Q: What does r²SCAN+rVV10 give for the reaction O-[C3H9Si]* + InCp → O-In* + [C3H9Si]C5H5 (InCp = (cyclopentadienyl)indium) at a full inhibitor layer of (dimethylamino)trimethylsilane (bound by SiMe3(NMe2) + H* → SiC3H9* + C2H7N; 2.8 per nm²) on OH-terminated amorphous SiO₂ (4.1 OH nm⁻²) (supercell area of 1.45 nm²) (remark: one patch of a glass that a learned potential made; the slab has a lower form)?
A: The Si–C distance of the forming or breaking bond in the activated complex is 2.16 Å, the In–O distance of the forming or breaking bond in the activated complex is 2.36 Å, the Si–O distance of the forming or breaking bond in the activated complex is 2.14 Å, the smallest of 5 reacting In–C interatomic distances at the saddle point is 2.75 Å and the transition-state In···C separation, maximum of 5 reacting pairs is 3.41 Å.